* S at the asymmetric 104° grain boundary (2 -3 5)/(-1 0 -1) in MnP-type NiSi, lowest arrangement found, 3.16 solute atoms per nm²: r²SCAN (remark: the solute changed the boundary's structure; a lower structure may exist) minimum S-Ni internuclear distance 2.18 Å, mean Bader charge on solute S -0.92 e, avg. Voronoi volume (S solutes) 15.6 Å3